Computed values

SrBiVO5 in P-1
functional: HSE06
calculated smallest direct gap: 4.19 eV

NaZn2AlS4 in I-42m
functional: HSE06
calculated smallest direct gap: 3.65 eV

CuZn2AlS4 in I-42m
functional: HSE06
calculated smallest direct gap: 3.02 eV
mass density: 3.76 g/cc
decomposition energy ΔEd (compound minus competing phases): 1 meV/atom

AgIn2AsTe2 in Cc
functional: HSE06
calculated smallest direct gap: 0.69 eV

Sr3Ir(CN)3 in P63/m
functional: HSE06
calculated smallest direct gap: 1.95 eV

Hg2ZnS3 in Cmc2_1
functional: HSE06
calculated smallest direct gap: 1.26 eV
mass density: 6.57 g/cc
decomposition energy ΔEd (compound minus competing phases): 6 meV/atom

triclinic La2W2O9
functional: HSE06
calculated smallest direct gap: 4.63 eV
calculated band gap with SOC: 4.61 eV
mass density: 7.44 g/cc
decomposition energy ΔEd (compound minus competing phases): -5 meV/atom

CaCo2O4 in Pnma
functional: HSE06
calculated smallest direct gap: 3.57 eV

Ag2HgSnTeS3 in P1
functional: HSEsol
calculated smallest direct gap: 0.90 eV
mass density: 6.09 g/cc
decomposition energy ΔEd (compound minus competing phases): 27 meV/atom

germanium ditelluride in I-42d
functional: HSE06+D3
calculated smallest direct gap: 1.00 eV
calculated band gap with SOC: 0.10 eV
mass density: 5.86 g/cc
decomposition energy ΔEd (compound minus competing phases): 53 meV/atom
expt.: GeTe2 (amorphous): optical gap = 0.85 eV (film, as-deposited, 100 nm thick, Tauc plot)

SrBiO2I in Cmcm
functional: HSE06
calculated smallest direct gap: 4.29 eV

InAl2P3 in Imm2
functional: HSE06
calculated smallest direct gap: 2.33 eV